Formula	Space group	Method	Remark	Energy of mixing from ZrPtGa and ZrPtZn in the P-62m structure [meV/atom]
Zr3Pt3Zn2Ga	Amm2	SG4	doubtful: it includes the strain energy of another functional's geometry	-1.801